Simulation summary

With DFT-r2SCAN, we obtain for an O atom (neighbours Zn at 1.96 Å (which has 4 O), In at 2.04 Å (4 O), In at 2.13 Å (6 O), Zn at 2.15 Å (3 O); 2.62 Å from the defect) at an O vacancy (charge 0; the missing O was bonded to 1 In, 1 Ga and 2 Zn; nearest metals Zn at 1.7 Å, Ga at 1.8 Å, Zn at 2.3 Å, In at 2.4 Å and Zn at 2.9 Å) in a-InGaZnO₄ cooled at a rate of 3 × 10¹² K/s (remark: not checked against measurements; a learned potential made the glass; with the core hole its sign may differ) an initial-state O 1s binding-energy shift (relative to its element's mean in the defect-free film) of 0.57 eV and an initial-state O 1s binding-energy shift (relative to the same atom without the defect) of 1.04 eV. With DFT-r2SCAN, we obtain for an O atom (bonded to 3 In and 1 Zn; 2.66 Å from the defect) at an O vacancy holding two H (charge +2; as one H on metal and a hydroxyl; the missing O was bonded to 3 In; nearest metals In at 2.1 Å, In at 2.1 Å, In at 2.3 Å, In at 3.4 Å and In at 3.6 Å) in amorphous indium zinc oxide with an atomic In:Zn ratio of 5:1 (remark: not checked against measurements; a learned potential made the glass; includes a lasting rearrangement of the glass; without the cell's charged background, about 0.2 eV higher per unit of positive charge; with the core hole its sign may differ) an initial-state O 1s binding-energy shift (relative to its element's mean in the defect-free film) of 0.70 eV and an initial-state O 1s binding-energy shift (relative to the same atom without the defect) of 0.39 eV. Calculations on an O atom (bonded to 2 Ga; 3.18 Å from the defect) at interstitial H (charge -1; as H on metal; nearest metals In at 1.8 Å, In at 2.2 Å, Ga at 2.9 Å, In at 3.0 Å and Zn at 3.7 Å) in In-Ga-Zn oxide (amorphous, 3:1:1 metal atomic ratio) with DFT-r2SCAN (remark: not checked against measurements; a learned potential made the glass; usually not the lowest form at this charge; includes a lasting rearrangement of the glass; without the cell's charged background, about 0.2 eV higher per unit of positive charge; with the core hole its sign may differ) yield an initial-state O 1s binding-energy shift (relative to its element's mean in the defect-free film) of -0.65 eV and an initial-state O 1s binding-energy shift (relative to the same atom without the defect) of -0.03 eV. With DFT-r2SCAN, we obtain for an O atom (bonded to 1 In and 3 Zn; 3.10 Å from the defect) at an O vacancy holding one H (charge +1; as H on metal; the missing O was bonded to 2 In and 2 Zn; nearest metals Zn at 2.2 Å, In at 2.2 Å, Zn at 2.6 Å, Zn at 2.6 Å and In at 2.7 Å) in In-Ga-Zn oxide (amorphous, 5:1:6 metal atomic ratio) (remark: not checked against measurements; a learned potential made the glass; without the cell's charged background, about 0.2 eV higher per unit of positive charge; with the core hole its sign may differ) an initial-state O 1s binding-energy shift (relative to its element's mean in the defect-free film) of 0.33 eV and an initial-state O 1s binding-energy shift (relative to the same atom without the defect) of 0.04 eV.